G0W0@r2SCAN, before the exciton run on O5TeTh (C2/c, monoclinic) finished: calculated G₀W₀ quasiparticle gap (excitonic effects neglected) = 4.57 eV
G0W0@r2SCAN, before the exciton run on Nb3O10Pb2Tl (Pmc21, orthorhombic) finished: calculated G₀W₀ quasiparticle gap (excitonic effects neglected) = 3.19 eV
G0W0@r2SCAN, before the exciton run on ZnIBr3 (Fddd) finished: calculated G₀W₀ quasiparticle gap (excitonic effects neglected) = 3.38 eV
G0W0@r2SCAN, before the exciton run on Br6Hg3Te2Zr (R-3m, rhombohedral) finished: calculated G₀W₀ quasiparticle gap (excitonic effects neglected) = 3.84 eV
G0W0@r2SCAN, before the exciton run on Ca4F7 (Immm, orthorhombic) finished: calculated G₀W₀ quasiparticle gap (excitonic effects neglected) = 2.76 eV
G0W0@r2SCAN, before the exciton run on Li2Mg5Ge2Te8 (P-3m1) finished: calculated G₀W₀ quasiparticle gap (excitonic effects neglected) = 1.69 eV
G0W0@r2SCAN, before the exciton run on ZnC2PH6Cl (Cmc21, orthorhombic) finished: calculated G₀W₀ quasiparticle gap (excitonic effects neglected) = 4.90 eV
G0W0@r2SCAN, before the exciton run on Ba2GaO6Sb (Fm-3m, cubic) finished: calculated G₀W₀ quasiparticle gap (excitonic effects neglected) = 2.56 eV